Simulation summary

crystal & space group & case & theory & remark & result \\
\hline
monoclinic NaHClBr & Cm & +0.75% equibiaxial strain in (100) & DFT (PBEsol) & - & lowest ω$_{opt}$(Γ) (< 0 if imaginary) 72.02 cm^-1; ε$_{∞}$ (isotropic average) 2.578; n$_{avg}$ (long-wavelength limit, mean over directions) 1.605 \\
orthorhombic LaYGaSi & Amm2 & - & hybrid DFT (HSE06) & - & incompressibility 70 GPa \\
MgHgO2 & R-3m & +1.2% uniaxial strain along [0001] & DFT (r2SCAN) & - & lattice constant a 3.186 Å; c 18.34 Å; crystal density 7.937 g cm⁻³; avg. NN distance r$_{NN}$ 2.035 Å; longest O bond length in the first coordination shell 2.118 Å; average transverse strain -0.303 % \\
monoclinic TaWZr$_{2}$C$_{4}$ & P2/m & - & DFT (r2SCAN) & - & average DOS within approximately ±0.2 eV of the Fermi level 0.291 states/eV per atom \\
tetragonal CaAgGa$_{2}$Ge & I4mm & - & DFT (PBEsol) & - & volume per atom 19.9 Å³ per atom \\
tetragonal Ag$_{5}$Cu$_{3}$ & P4/mmm & - & PET-OMAD-S (machine-learned potential) & - & E$_{f}$ 0.08 eV atom⁻¹ \\
tetragonal Y$_{3}$Ru$_{2}$Pt & P4/mmm & - & hybrid DFT (HSE06) & doubtful: it includes the strain energy of another functional's geometry & E$_{f}$ -0.79 eV atom⁻¹ \\
monoclinic La₂SeSO₆Cl₂ & Pm & - & MACE-MPA-0+D3(BJ) (machine-learned potential) & - & E$_{f}$ -2.34 eV atom⁻¹ \\
tetragonal Ti$_{2}$Tl & I4/mmm & - & hybrid DFT (HSE06) & - & E$_{f}$ -0.02 eV atom⁻¹ \\
hexagonal CeSH & P6$_{3}$/mmc & - & DFT (PBEsol) & - & crystal density 6.042 g cm⁻³; avg. NN distance r$_{NN}$ 2.457 Å; lattice constant a 3.881 Å; c 7.298 Å; ⟨d$_{NN}$⟩ (S site, 12-fold coordination) 2.889 Å \\
tetragonal LuZrTi$_{2}$P$_{2}$ & I4mm & - & DFT (PBEsol) & - & crystal density 7.090 g cm⁻³; avg. NN distance r$_{NN}$ 2.646 Å; lattice constant a 3.706 Å; c 14.46 Å; ⟨d$_{NN}$⟩ (Lu site, 5-fold coordination) 2.739 Å \\
AlInGa₂N₂As₂ & No. 6 & +1.5% biaxial strain in the (001) plane & hybrid DFT (HSE06) & - & volume per atom 17.6 Å³ per atom \\
tetragonal In$_{4}$AsPSb$_{2}$ & I-4 & +1% strain applied along the [001] axis & MACE-MPA-0+D3(BJ) (machine-learned potential) & - & total energy per atom referenced to zero strain 0.271 meV/atom; uniaxial stress (tension positive) 0.283 GPa \\
Pd3Ni3Cu2AuIn3 & P-1 & - & DFT (PBEsol) & - & incompressibility 165 GPa \\
tetragonal LaScGa$_{2}$ & P4/mmm & +1% strain applied along the [001] axis & DFT (r2SCAN) & - & lattice constant a 3.539 Å; c 7.195 Å; crystal density 5.959 g cm⁻³; avg. NN distance r$_{NN}$ 2.999 Å; shortest La–X distance (X in the first shell) 3.279 Å; longest La bond length in the first coordination shell 3.597 Å \\
BaGa2Se2Te2 & Cccm & - & hybrid DFT (HSE06) & - & calculated direct band gap 1.987 eV \\
SrPb2SnTe4 & P2/m & - & hybrid DFT (HSE06) & - & E$_{f}$ -0.77 eV atom⁻¹ \\
monoclinic MgBe$_{2}$SeS$_{2}$ & Cc & +1.2% strain applied along the [001] axis & CHGNet 0.3.0+D3(BJ) (machine-learned potential) & without LO-TO splitting & ω$_{max}$(Γ) 510 cm^-1 \\
ZrTiSnSe6 & P3m1 & +1% uniaxial strain along [0001] & HSE06+D3 & - & lattice constant a 3.716 Å; c 18.99 Å; crystal density 5.350 g cm⁻³; avg. NN distance r$_{NN}$ 2.643 Å; shortest Se–X distance (X in the first shell) 2.583 Å; longest Se bond length in the first coordination shell 2.674 Å \\
tetragonal Ca$_{2}$IrNiO$_{6}$ & I4/m & - & DFT (PBEsol) & - & net spin moment 0.19 μB/atom \\
rhombohedral Sc$_{3}$C$_{2}$ & R-3m & - & DFT (PBEsol) & without LO-TO splitting & ω$_{max}$(Γ) 601 cm^-1 \\
tetragonal Sc$_{3}$CoIn$_{2}$ & P4/mmm & - & BEEF-vdW & - & incompressibility 73 GPa \\
hexagonal AlCu & P6/mmm & +2.4% strain applied along the [1-100] axis & HSEsol & doubtful: differences from other cells or methods may come from unequal k-meshes, smearings or other settings; without LO-TO splitting & ω$_{max}$(Γ) 354 cm^-1 \\
ZnCN2 & R-3m & - & DFT (r2SCAN) & - & m$_{e}$* 0.67 m₀ \\
hexagonal-diamond germanium & P6$_{3}$/mmc & applied [0001]–[11-20] shear of +1.5% & DFT (LDA) & - & total energy per atom referenced to zero strain 0.631 meV/atom; shear stress σ$_{s}$ 0.608 GPa \\
tetragonal Rb$_{2}$Ca$_{2}$SbBi & P4mm & uniaxially strained by +3% along [100], zero transverse strain & DFT (PBEsol) & - & total energy per atom referenced to zero strain 4.121 meV/atom; uniaxial stress (tension positive) 1.068 GPa \\
monoclinic B$_{2}$Cl$_{3}$I$_{3}$ & Pm & at 4.5 GPa & r²SCANh & - & calculated band-gap energy 3.39 eV \\
stannite Ag$_{2}$CdGeSe$_{4}$ & - & - & PET-MAD-S 1.6 (machine-learned potential) & - & elastic tensor component C$_{44}$ 19.23 GPa; Hill-averaged Poisson ratio 0.371; polycrystalline longitudinal sound velocity 3.460 km/s; S-wave velocity of the polycrystalline material 1.565 km/s; Θ$_{D}$ (elastic) 176.4 K \\
hexagonal Hf$_{2}$Ta$_{3}$NbN$_{6}$ & P-6m2 & - & PET-OMAD-S (machine-learned potential) & - & lowest ω$_{opt}$(Γ) (< 0 if imaginary) 62.82 cm^-1 \\
trigonal V$_{2}$CN & P3m1 & - & PBEsol+DMFT & - & calculated band-gap energy 0.00 eV \\
Ba4SrO5 & I4/m & - & GW (G₀W₀@r²SCAN) & - & calculated direct band gap 3.487 eV \\
tetragonal LaYV$_{2}$O$_{8}$ & I-4 & - & r²SCAN0 & - & mixing enthalpy with respect to I41/a YVO$_{4}$ and I41/a LaVO$_{4}$ 14.48 meV/atom \\